Simulation summary

We ran HSE06 on r²SCAN geometries on a Ga atom (bonded to 4 O; 2.55 Å from the defect) at an O vacancy (charge +2; the missing O was bonded to 2 In and 1 Ga; nearest metals In at 1.6 Å, Ga at 2.6 Å, In at 2.6 Å, Ga at 3.1 Å and Ga at 3.6 Å) in amorphous oxide of In and Ga in the atomic ratio 1:2 (remark: such values missed their lab check; a learned potential made the glass; includes a lasting rearrangement of the glass) and found that its quadrupole coupling C_Q of ⁷¹Ga is 43.4 MHz. When magnesium on the hafnium site in HfO2 (space group #29) (net spin 0 μB at charge 0 and 1 μB at charge -1) is calculated with r2SCAN (remark: one charge is never the lowest (negative U); such energies were too low in their lab check), the vertical emission energy if radiative (electron capture at charge 0) is 0.25 eV and the vertical photoionization energy (hole release from charge 0) is 4.69 eV. We ran r²SCAN+rVV10 on antipolar o-ZrO2 (Pbca) with 6.25% of cation sites occupied by Y and 6.25% by V (stress-free, one quasi-random Zr28Y2V2O64 cell) and found that its effective coordination number of Y is 6.8, its mean bond length of Y is 2.264 Å, its effective coordination number of Zr is 6.7, its mean bond length of Zr is 2.145 Å, its effective coordination number of V is 5.7 and its mean bond length of V is 1.939 Å. We ran r2SCAN on a carbon interstitial defect in TiB2 (space group #191) (another low site, C next to 2 B and 3 Ti, 1.61 Å from the nearest ideal B site) (remark: rough, from a coarse k-mesh) and found that its relaxation volume is 9.6 Å³. When the product complex of the gas-phase ligand exchange Ir(Me-amd)(CO)2 + AlH3 → IrH(CO)2 + AlH2(Me-amd) (singlet; Me-amd: N,N'-dimethylacetamidinate) is calculated with PW6B95-D3(BJ)//ωB97X-D3(BJ) (remark: not checked against measurements), the enthalpy at 298 K relative to the separated reactants is -208.8 kJ/mol. We ran PBEsol on r²SCAN geometries on dissolved Li in TaN (space group P-6m2) (rich limits set by the pure elements or spontaneous vacancies, ignoring other compounds) (remark: not checked against measurements; a structure wasn't relaxed in its final electronic state) and found that its equilibrium activation energy of diffusion as an interstitial, from its most stable site (Ta-rich) is 6.33 eV and its equilibrium activation energy of diffusion as an interstitial, from its most stable site (N-rich) is 9.00 eV. We ran PBEsol on HSE06 geometries on vanadium on the aluminum site in AlN (charge +1, spin 1/2, about Cs symmetry) (remark: not a gapped ground state in this method; sensitive to the k-mesh) and found that its net spin on all the Al atoms is 0.05 electrons, its net spin on all the N atoms is 0.03 electrons and its net spin on all the V atoms is 0.92 electrons. We ran r²SCAN+rVV10//rev-vdW-DF2 on the elementary step Rh(hfac)(CO)2* → Rh(hfac)(CO)* + CO* on H-precovered Rh(211) (10.1 H/nm²) (1.78 nm² cell, hfac: hexafluoroacetylacetonate) (remark: the same calculation in rev-vdW-DF2 missed its lab check on clean surfaces' barriers; the slab's lower magnetic state isn't used; it binds differently on the clean surface) and found that its energy of the transition state less that on the clean surface, both relative to the gas is 0.81 eV. When the gas-phase addition pathway from MoO2Cl2 + HBr to MoO(OH)BrCl2 is calculated with ωB97X-D3(BJ), the activation entropy at 298 K and 1 bar (from separated reactants, singlet path) is -146.2 J/(mol K) and the zero-point contribution to the activation enthalpy (from separated reactants, singlet path) is 0.4 kJ/mol. When randomly placed Sn atoms on Si sites in NiSi (space group Pnma) (12.0 per 100 lattice sites, or 24% of the Si sites) is calculated with r²SCAN on PBEsol geometries, the rough share of the projected density of states at the Fermi level (on Ni) is 77 %, the rough share of the projected density of states at the Fermi level (on Si) is 14 % and the rough share of the projected density of states at the Fermi level (on Sn) is 9 %. When the aqueous cleavage of the Si-Cl bond of Si(SiH3)3-Cl (a cluster model of silicon after a halogen's etch) by OH⁻ (6 further explicit waters, etchant at 1 mol/L, direct path with no adduct) is calculated with ωB97M-V/SMD//B3LYP-D4 (remark: this method missed its lab check; rough, as its top isn't a saddle), the gas-phase electronic part of the Gibbs energy barrier at 25 °C is -39.1 kJ/mol, the continuum solvation part of the Gibbs energy barrier at 25 °C is 14.8 kJ/mol, the zero-point part of the Gibbs energy barrier at 25 °C is 2.6 kJ/mol, the thermal enthalpy part of the Gibbs energy barrier at 25 °C is 2.6 kJ/mol and the entropic (-TΔS) part of the Gibbs energy barrier at 25 °C is 47.6 kJ/mol. When the H-decorated V_O near the interface between amorphous Al2O3 and the (-201) face of β-Ga2O3 (0.7 Å into the amorphous Al2O3 from interface 2) is calculated with r2SCAN (remark: one site in one model; a lower structure may be missing; the passivant doesn't stay bonded at the defect; its depth differs with its charge; not checked against measurements), the binding energy (positive if bound) relative to interstitial H 4.3 Å into the β-Ga2O3 (Fermi level at the VBM of β-Ga2O3) is 1.10 eV. When gaseous Si(GeH3)F3 (name: trifluoro(germyl)silane) is calculated with binary-encounter-Bethe (BEB) theory on G0W0 levels//ωB97X-D3(BJ) (remark: not checked against measurements), the total electron-impact ionization cross section at 12 eV is 0.0165 Å², the total electron-impact ionization cross section at 15 eV is 0.681 Å², the total electron-impact ionization cross section at 20 eV is 2.51 Å², the total electron-impact ionization cross section at 30 eV is 5.88 Å², the total electron-impact ionization cross section at 50 eV is 8.82 Å² and the total electron-impact ionization cross section at 70 eV is 9.71 Å². We ran PBEsol on r²SCAN+rVV10 geometries on a zero-bias MIM junction of FE Hf0.5Zr0.5O2(001) (Pca2_1) with W(110) on both sides (8 cation planes thick, ordered alloy, bcc W strained to fit the film, abrupt single-domain model, polarization counted from cubic fluorite, with 1/2 O added for each outermost cation at its top interface) (remark: not checked against measurements; such voltages were far off in lab checks, mostly with the wrong sign) and found that its built-in voltage (top electron barrier minus bottom, at zero displacement field) is -0.19 V. When Zn2SnO4 (P4122) doped with 3.1×10^21 cm^-3 Ce on Sn sites (25% substitution) (periodic array of neutral dopants, at the undoped r2SCAN lattice, no spin-orbit coupling) is calculated with TASK on r²SCAN geometries (remark: not checked against measurements), the calculated mean energy of the third-lowest impurity band in the gap (above the valence band edge) is 3.10 eV, the calculated bottom of the third-lowest impurity band in the gap (above the valence band edge) is 3.06 eV, the calculated top of the third-lowest impurity band in the gap (above the valence band edge) is 3.12 eV, the filling of the third-lowest impurity band in the gap is 0.0 %, the share on Ce of the third-lowest impurity band in the gap is 93 % and the share on Ce's neighbors of the third-lowest impurity band in the gap is 5 %. We ran DD-RSH-CAM on strontium on the indium site in ordered In0.125Al0.875N (space group #8) (an ordered alloy) (remark: a charge may not be stable; this method missed its lab check) and found that its highest stable charge is 2 e and its lowest stable charge is -1 e. We ran r²SCAN+rVV10//rev-vdW-DF2 on an overlayer of CH3O on Al-terminated NiAl(100) (1.0 nm² cell) (remark: not checked against measurements) and found that its mean formation energy per adsorbate (1.0 per nm², against CH4(g), H2O(g) and H2(g)) is -0.84 eV, its mean formation energy per adsorbate (4.0 per nm², against CH4(g), H2O(g) and H2(g)) is -0.74 eV, its mean formation energy per adsorbate (6.0 per nm², against CH4(g), H2O(g) and H2(g)) is -0.71 eV, its mean formation energy per adsorbate (7.0 per nm², against CH4(g), H2O(g) and H2(g)) is -0.66 eV, its mean formation energy per adsorbate (8.0 per nm², against CH4(g), H2O(g) and H2(g)) is -0.60 eV and its mean formation energy per adsorbate (9.0 per nm², against CH4(g), H2O(g) and H2(g)) is -0.54 eV. We ran HSE06 on phosphorus on the silicon site complexed with titanium on the silicon site in 4H-SiC (space group #186) (4H polytype, charge 0, spin 1/2, on the quasi-cubic site of Si and the quasi-cubic site of Si, about C1 symmetry, nucleus: P with 4 C at 1.75 to 1.83 Å, part of the defect, 3.16 Å from the atom with the most spin) and found that its net spin on the atom (in its Voronoi cell) is 0.015 electrons, its net s spin on the atom (in its PAW sphere) is 0.006 electrons, its net p spin on the atom (in its PAW sphere) is 0.007 electrons and its net d spin on the atom (in its PAW sphere) is 0.001 electrons. When Sc on Hf's site in free-standing monolayer 1T-HfS2 is calculated with r²SCAN+rVV10 + SOC (remark: depends on the cell's size; such values missed their lab check), the transition level above valence band (+1/0) is -0.78 eV, the transition level below conduction band (+1/0) is 2.35 eV and the transition level relative to the vacuum level (+1/0) is -7.42 eV. When a surface O atom (bonded to H and Si, and to B of the adsorbate; level with the adsorbate-free surface's top heavy atom) beside intact adsorbed BF3 on Si0.5Ge0.5(100), with OH on each dimer's Si and H on its Ge, on alternate sides of the row (coverage 0.82 per nm²) is calculated with HSE06 ΔSCF on r²SCAN+rVV10 geometries (remark: its lab check passed, but had no case like this; one random arrangement of the alloy), the core-level O 1s binding energy (from the vacuum level of the adsorbate-free surface, calibrated to one measured line) is 538.53 eV. When the band of the up-and-down vibration of H bonded to three Mo (mixed with the in-plane vibration of H bonded to three Mo; one mode per cell) at the reacting site after the step H2O → OH* + H* (H2O dissociates at a bond to H) on adsorbate-free Mo(110) (1.1 nm² cell) is calculated with PBEsol (remark: not checked against measurements; the product may have lower forms), the infrared intensity (per cell, field normal to the surface) is 1.0 km/mol. We ran r²SCAN+rVV10 on a periodic (110) heterostructure of alternating SrTiO3 and CaTiO3 perovskite layers (3 and 1 cation planes in turn, stress-free, space group Pnc2) (remark: not checked against measurements) and found that its effective coordination number of Ca is 8.3, its largest displacement of Ca from its ideal site is 0.34 Å, its mean bond length of Ti is 1.947 Å, its shortest bond of Ti is 1.849 Å, its effective coordination number of Ti is 5.8 and its largest displacement of Ti from its ideal site is 0.13 Å. We ran rev-vdW-DF2 on the band of the Si-O stretch of OH bonded to Si (mixed with the Si-O stretch of O bonded to Hf and Si; the higher in wavenumber of 2 such; one mode per cell) at the reacting site after the step O-H* + O-HfBr3* → (O)2HfBr2* + HBr (earlier: HfBr4 binds at O-H and loses Br as HBr) on amorphous SiO2 slab bearing 4.1 OH per square nanometer of surface (1.5 nm² cell) (remark: one small patch, and a learned potential made the glass; the product may have lower forms) and found that its mean length of the stretching bonds is 1.617 Å. We ran r2SCAN on an O atom (bonded to 1 In and 3 Zn; 3.34 Å from the defect) at an O vacancy with one H 4.2 Å away (charge -1; as H on metal; the missing O was bonded to 4 Zn; the metals nearest to the vacant site are Zn at 1.5 Å, Zn at 1.7 Å, In at 2.1 Å, Zn at 2.7 Å and Zn at 3.3 Å) in amorphous In-Ga-Zn-O (In:Ga:Zn = 1:1:4) (remark: such values missed their lab check; a learned potential made the glass; it may ionize in a larger cell; metals trap two of the electrons, and in HSE06 such forms are almost never as stable as charge +1) and found that its quadrupole coupling C_Q of ¹⁷O is 2.94 MHz and its field-gradient asymmetry η is 0.62. When ZnSe (space group F-43m) (in tension along [110], other stresses relaxed) is calculated with r2SCAN, the strain energy (at 1% tensile strain) is 0.6 meV/atom, the strain energy (at 2.5% tensile strain) is 3.6 meV/atom, the strain energy (at 5% tensile strain) is 13.6 meV/atom, the strain energy (at 7.5% tensile strain) is 28.9 meV/atom, the strain energy (at 10% tensile strain) is 48.7 meV/atom and the strain energy (at 12.5% tensile strain) is 71.9 meV/atom. We ran HSE06 on an N dangling bond (backed by three Ga) with Se in place of the N near the interface of SiO2 on the polar faces of Al0.25Ga0.75N (1.1 Å into the Al0.25Ga0.75N from interface 2, the N face, (000-1), of Al0.25Ga0.75N against SiO2) (remark: one site in one model; not checked against measurements) and found that its passivation reaction energy (negative if exothermic) exchanging atoms with trigonal Se and N2 molecules (Fermi level at mid-gap of Al0.25Ga0.75N) is 0.08 eV. We ran r²SCAN+rVV10 on the band of the rock of CH2 bonded to C and N (mixed with the rock of CH3 bonded to C; 6 modes per cell) at the reacting site after the step Si-H* + Hf(NEt2)4 → Si-Hf(NEt2)3* + HNEt2 on Si(100)-(2×1):H with one H bonded to each Si of every dimer (1.2 nm² cell) (remark: not checked against measurements; the product may have lower forms) and found that its infrared intensity (per cell, field normal to the surface) is 1.8 km/mol. When the reaction B-O + HCl → B-Cl + H-O of one molecule with one B-O bond in B-doped silica glass with B/Si = 4/15 (simulated as Si30B8O72) (at one 1.37 Å bond picked for a low product, with the attacked B bonded to 3 O, and the leaving O to 2 B at an angle of 130° to the bond) is calculated with PBE0-D3(BJ) on r²SCAN+rVV10 geometries (remark: barely checked against measurements; the glass is a bond-switching model; probably about 0.2 eV too low, to judge by coupled cluster on molecules), the transition-state energy (relative to the free gas and the empty glass) is 0.61 eV and the activation barrier (from the molecule's lowest state beside the bond) is 1.04 eV. We ran optB86b-vdW on r²SCAN geometries on molybdenum diffusion by exchange with a vacancy in IrSi (space group #62) (on Ir's site, paired with a vacancy of Ir, axes b < a < c) (remark: not checked against measurements; an upper bound; activation energies built on it missed their lab check) and found that its migration barrier (along [010]) is 2.70 eV, its upper bound on the migration barrier (within the (100) plane) is 2.84 eV, its upper bound on the migration barrier (in all three dimensions) is 3.07 eV and its top of the highest hop in which the guest moves (above the lowest guest-vacancy pair) is 2.70 eV. When an In atom (bonded to 6 O at 2.15 to 2.26 Å) in amorphous In-Ga-Zn-O (In:Ga:Zn = 5:1:3) (defect-free, quenched sample 6) is calculated with HSE06 on r²SCAN geometries (remark: such values missed their lab check, which had only other elements; a learned potential made the glass; the sign means little, as η is near 1), the quadrupole coupling C_Q of ¹¹⁵In is -121 MHz. When the reaction Ga-O + HBr → Ga-Br + H-O of one molecule with one Ga-O bond in a-Ga2O3 (lowest found in a search over such bonds) is calculated with r²SCAN on r²SCAN+rVV10 geometries (remark: the same calculation in r2SCAN+rVV10 missed its lab check on reaction energies; a learned potential made the glass; the search is unsure in glasses with a metal; the attacked bond doesn't fully break), the reaction energy (from the free gas and the empty glass, negative if favourable) is -1.22 eV. We ran r2SCAN on an O atom (bonded to 3 In and 1 Ga; 3.92 Å from the defect) at interstitial H (charge -1; as a hydroxyl; nearest metals Ga at 2.4 Å, In at 2.6 Å, In at 2.7 Å, In at 2.7 Å and In at 3.2 Å) in amorphous In-Ga-Zn-O (In:Ga:Zn = 10:1:1) (remark: not checked against measurements; a learned potential made the glass; metals trap two of the electrons, and in HSE06 such forms are almost never as stable as charge +1; includes a lasting rearrangement of the glass; without the cell's charged background, about 0.2 eV higher per unit of positive charge; with the core hole its sign may differ) and found that its initial-state O 1s binding-energy shift (relative to its element's mean in the defect-free film) is 0.30 eV and its initial-state O 1s binding-energy shift (relative to the same atom without the defect) is 0.01 eV.